Calculated properties

RPBE//rev-vdW-DF2 run on layer of adsorbed AlCl on the Al/Cu-terminated (001) facet of η2-CuAl (lattice axes ordered b < c < a), 1.23 nm² cell (remark: not checked against measurements) finished: ΔE_ads per adsorbate (mean, 6.5 nm^-2, negative = exothermic) = -1.61 eV, ΔE_ads per adsorbate (mean, 8.1 nm^-2, negative = exothermic) = -1.46 eV
rev-vdW-DF2 run on adlayer of AlCl on Al-terminated D023-ZrAl3(110), 1.47 nm² cell (remark: not checked against measurements) finished: ΔE_ads per adsorbate (mean, 9.5 nm^-2, negative = exothermic) = -1.88 eV